Calculated properties

Formula & Space group & System & Theory & Remark & Result \\
\hline
perovskite ZrBaS$_3$ & - & - & r2SCAN+rVV10 & - & pressure shift rate of the highest-frequency vibrational mode 6.8 cm-1/GPa; γ$_i$ of the highest-frequency mode 1.24; lowest mode Grüneisen parameter γ$_i$, excluding modes below 50 cm-1 0.8; bulk modulus of elasticity 78 GPa \\
hexagonal PdCaTe & P6$_3$/mmc & - & HSE06 + SOC & - & Seebeck coefficient along a at zero doping and T = 300 K -35 uV/K; Seebeck coefficient along a at zero doping and T = 600 K 5 uV/K; Seebeck coefficient along a at zero doping and T = 900 K 72 uV/K; thermopower S (undoped, c direction, 300 K) -4 uV/K; thermopower S (undoped, c direction, 600 K) -42 uV/K; thermopower S (undoped, c direction, 900 K) -98 uV/K \\
tetragonal Cu$_2$Ba$_3$O$_4$F$_2$ & I4/mmm & - & r2SCAN & - & root-mean-square displacement of barium along the c axis at 298 K 0.085 Å; rms thermal displacement of Ba atoms normal to the c axis at 298 K 0.081 Å; root-mean-square displacement of copper along the c axis at 298 K 0.088 Å; rms thermal displacement of Cu atoms normal to the c axis at 298 K 0.066 Å; root-mean-square displacement of oxygen along the c axis at 298 K 0.112 Å; rms thermal displacement of O atoms normal to the c axis at 298 K 0.080 Å \\
monoclinic ordered CdSiAs$_{0.5}$P$_{1.5}$ & C2 & - & r2SCAN + SOC & - & n$_i$ at 900 K 4.3e+15 cm^-3 \\
La2MgO2Se2 & P-4m2 & at 300 K & r2SCAN & - & ω at 50% κ$_{ph}$ accumulation 71 cm^-1; ω at 90% κ$_{ph}$ accumulation 331 cm^-1 \\
cubic BiBaF$_7$ & Pa$\bar{3}$ & at 300 K & r2SCAN & - & frequency at which the normalised accumulated lattice thermal conductivity for 100 nm crystallites reaches 50% 32 cm^-1; frequency at which the normalised accumulated lattice thermal conductivity for 100 nm crystallites reaches 90% 143 cm^-1 \\
orthorhombic RhNdSi$_2$ & Cmcm & - & r2SCAN & - & ħω_ph at 50% of cumulative ρ(77 K) 11 meV \\
Fe2VAl & Fm-3m & holes & r2SCAN + SOC & The undoped crystal's own electrons and holes change the coefficient by 10 μV/K or more up to 10¹⁹ per cm³ at 300 K, up to 10²⁰ at 600 K and up to 10²⁰ at 900 K, and the second set's often at heavier doping and lower temperature too. Those values, of which some even have their sign reversed, hang on the gap, and on giving electrons and holes the same relaxation time & S (900 K, doping 1e+18 cm⁻³) -63 uV/K; S (900 K, doping 1e+19 cm⁻³) -52 uV/K; S (900 K, doping 1e+20 cm⁻³) 65 uV/K; S (900 K, doping 1e+21 cm⁻³) 190 uV/K \\